Calculations on the transition state for the gas-phase ligand-exchange reaction MoO₂Br₂ + Al(C₂H₅)₃ → MoO₂(C₂H₅)Br + Al(C₂H₅)₂Br (singlet path) with ωB97X-D3(BJ) yield a magnitude of the imaginary vibrational frequency of 85 cm-1, an O···Al separation in the additional bonding contact between the reactants of 2.00 Å, a Mayer bond order of the additional O–Al bond between the two reactants of 0.35 and a Hirshfeld fragment charge (first reactant) of 0.20 e.

With ωB97X-D3(BJ), we obtain for the transition state of the gas-phase ligand exchange RhCl3 + BH3 → RhHCl2 + BH2Cl (singlet path, step 1 of 2) a magnitude of the imaginary vibrational frequency of 66 cm-1, a Rh···B separation in the additional bonding contact between the reactants of 2.03 Å, a Mayer bond order of the additional Rh–B bond between the two reactants of 0.50, a Rh···H separation in the additional bonding contact between the reactants of 1.87 Å, a Mayer bond order of the additional Rh–H bond between the two reactants of 0.24 and a Hirshfeld fragment charge (first reactant) of 0.02 e.

With ωB97X-D3(BJ), we obtain for the transition state of the gas-phase reaction MoOF4 + SiCl(OSiH3)3 → MoOClF3 + SiF(OSiH3)3 (singlet path; second reactant: a molecular model of a chloride; surface modeled: silica) a magnitude of the imaginary vibrational frequency of 91 cm-1 and a Hirshfeld fragment charge (first reactant) of 0.04 e.

With ωB97X-D3(BJ), we obtain for the transition state of the gas-phase protolysis Mo(CH2CHCH2)Cp(CO)2 + HCl → MoCpCl(CO)2 + CH3CHCH2 (singlet path, step 2 of 2) a magnitude of the imaginary vibrational frequency of 62 cm-1, a Mo···H separation in the additional bonding contact between the reactants of 2.06 Å, a Mayer bond order of the additional Mo–H bond between the two reactants of 0.20, a C···Cl separation in the additional bonding contact between the reactants of 2.73 Å, a Mayer bond order of the additional C–Cl bond between the two reactants of 0.14 and a Hirshfeld fragment charge (first reactant) of 0.54 e.

With ωB97X-D3(BJ), we obtain for the gas-phase RhCl₃ + CH₃ → RhCl₂ + CH₃Cl abstraction transition state (doublet path, step 1 of 2) a magnitude of the imaginary vibrational frequency of 447 cm-1, a Rh···C separation in the additional bonding contact between the reactants of 2.36 Å, a Mayer bond order of the additional Rh–C bond between the two reactants of 0.43, a Hirshfeld fragment charge (first reactant) of -0.19 e and a spin density summed over the first reactant's atoms of 1.02.

With ωB97X-D3(BJ), we obtain for the saddle point for MoCl₅ + SiH(OSiH₃)₃ → Mo(Si(OSiH₃)₃)Cl₄ + HCl on the gas-phase potential energy surface (doublet path; second reactant: a molecular model of a hydride; surface modeled: silica) (remark: another of the model's groups binds in the highest saddle, which may lie too low) a magnitude of the imaginary vibrational frequency of 386 cm-1, a Mo···H separation in the additional bonding contact between the reactants of 1.94 Å, a Mayer bond order of the additional Mo–H bond between the two reactants of 0.21, a Mo···O separation in the additional bonding contact between the reactants of 2.40 Å, a Mayer bond order of the additional Mo–O bond between the two reactants of 0.18 and a Hirshfeld fragment charge (first reactant) of -0.12 e.

With ωB97X-D3(BJ), we obtain for the transition state of the gas-phase abstraction IrH(CO)4 + H → Ir(CO)4 + H2 (doublet path) a magnitude of the imaginary vibrational frequency of 517 cm-1, a Hirshfeld fragment charge (first reactant) of -0.01 e and a spin density summed over the first reactant's atoms of 0.17.

Calculations on the transition state of the gas-phase oxidative addition Cu(hfac) + Si2H6 → Cu(SiH3)2(hfac) (singlet path, step 2 of 2; hfac: hexafluoroacetylacetonate) with ωB97X-D3(BJ) yield a magnitude of the imaginary vibrational frequency of 77 cm-1 and a Hirshfeld fragment charge (first reactant) of -0.07 e.

With ωB97X-D3(BJ), we obtain for the oxidative addition (OA) saddle point of the gas-phase reaction IrCl(CO)₂ + H₂O → IrH(OH)Cl(CO)₂ (singlet path) a magnitude of the imaginary vibrational frequency of 1180 cm-1 and a Hirshfeld fragment charge (first reactant) of 0.05 e.

Calculations on the gas-phase SiH₂Cl₂ + CH₃ → SiHCl₂ + CH₄ abstraction transition state (doublet path) with ωB97X-D3(BJ) yield a magnitude of the imaginary vibrational frequency of 1011 cm-1, a Hirshfeld fragment charge (first reactant) of -0.02 e and a spin density summed over the first reactant's atoms of 0.34.

With ωB97X-D3(BJ), we obtain for the transition state of the gas-phase protolysis Pt(MeCp)(CH3)3 + HI → Pt(MeCp)(CH3)2I + CH4 (singlet path, step 2 of 2) a magnitude of the imaginary vibrational frequency of 72 cm-1, a Pt···H separation in the additional bonding contact between the reactants of 1.98 Å, a Mayer bond order of the additional Pt–H bond between the two reactants of 0.18 and a Hirshfeld fragment charge (first reactant) of 0.61 e.

With ωB97X-D3(BJ), we obtain for the MoO₂F₂ + N₂H₄ → MoO(NH₂NH)(OH)F₂ addition transition state in the gas phase (singlet path) a magnitude of the imaginary vibrational frequency of 1486 cm-1 and a Hirshfeld fragment charge (first reactant) of -0.18 e.

With ωB97X-D3(BJ), we obtain for the transition state of the gas-phase reaction Al(CH3)3 + Si(OH)3(Si(OH)3) → Al(Si(OH)3)(CH3)2 + Si(OH)3(CH3) (singlet path, step 2 of 2; second reactant: a molecular model of an oxygen vacancy, which is an Si-Si bond; surface modeled: silica) (remark: another of the model's groups binds in the highest saddle, which may lie too low) a magnitude of the imaginary vibrational frequency of 81 cm-1, an Al···O separation in the additional bonding contact between the reactants of 1.79 Å, a Mayer bond order of the additional Al–O bond between the two reactants of 0.86 and a Hirshfeld fragment charge (first reactant) of 0.24 e.

With ωB97X-D3(BJ), we obtain for the transition state for the gas-phase ligand-exchange reaction AlH(CH₃)₂ + BCl₃ → AlH(CH₃)Cl + BCl₂CH₃ (singlet path) a magnitude of the imaginary vibrational frequency of 290 cm-1 and a Hirshfeld fragment charge (first reactant) of -0.11 e.

With ωB97X-D3(BJ), we obtain for the first-order saddle point along the gas-phase silylation pathway from ZnCl₂ + SiH₂Cl₂ to Zn(SiHCl₂)Cl + HCl (singlet path) a magnitude of the imaginary vibrational frequency of 1126 cm-1, a Zn···H separation in the additional bonding contact between the reactants of 1.75 Å, a Mayer bond order of the additional Zn–H bond between the two reactants of 0.21 and a Hirshfeld fragment charge (first reactant) of 0.01 e.

Calculations on the TS for the gas-phase reaction of HF with cyclo[OSiH₂OSiH₂OSiH₂OSiH₂] to give HOSiH₂OSiH₂OSiH₂OSiH₂F (singlet path; second reactant: a molecular model of a siloxane ring of four Si; surface modeled: silica) with ωB97X-D3(BJ) yield a magnitude of the imaginary vibrational frequency of 646 cm-1 and a Hirshfeld fragment charge (first reactant) of -0.06 e.